With r2SCAN ΔSCF on r2SCAN+rVV10 geometries, we obtain for a surface O atom (bonded to Si, and to Al of the adsorbate; 0.4 Å below the adsorbate-free surface's top heavy atom) beside the adsorbed product of the step Al-O-H* + Hf(NMe2)4 → Al-O-Hf(NMe2)3* + HNMe2 (earlier: AlMe3 monomer binds at O-H and loses Me as CH4, then H2O replaces the grafted group's Me with OH, releasing CH4 (twice)) on α-cristobalite SiO2(101) slab with single (Q3) silanols at a coverage of 4.9 nm⁻² (surface concentration Γ = 0.61 nm⁻²) (remark: its lab check passed, but had no case like this; the product may have lower forms) a core-level O 1s binding energy (from the vacuum level of the adsorbate-free surface, calibrated to one measured line) of 536.90 eV, a core-level O 1s binding-energy shift (relative to the substrate's own line) of -1.07 eV, an initial-state part of the O 1s shift (relative to the substrate's own line) of -0.91 eV and a final-state (screening) part of the O 1s shift (relative to the substrate's own line) of -0.16 eV.